Calculated properties

We ran r2SCAN meta-GGA on Y3AlF12 (space group Im-3m) (remark: doubtful: the cell and its end members may not have kept one structure) and found that its E$_{mix}$ (ref. YF$_3$ and AlF$_3$, both Pm-3m) is 65.75 meV/atom.